Computed values

We ran PBE+D3(BJ) on Se in P3121 (-2% biaxial strain in the (0001) plane) and found that its strain normal to the (0001) plane is 1.160 %.
When rhombohedral Sn4PbS3Te2 in R3m is calculated with r²SCAN, the theoretical band gap is 0.17 eV.
When orthorhombic CoPt3Cu3 in Imm2 (+1.5% biaxial strain in the (001) plane) is calculated with PBEsol, the lattice constant a is 2.704 Å, the lattice constant b is 3.739 Å, the lattice constant c is 18.32 Å, the density is 14.97 g/cm³, the mean distance to the nearest neighbour is 2.490 Å and the shortest distance from Co to its first shell of neighbours is 2.457 Å.
When cubic ordered Ga0.75Al0.25N in P-43m (+0.5% uniaxial strain along [111]) is calculated with PBEsol, the volume is 11.2 Å³ per atom.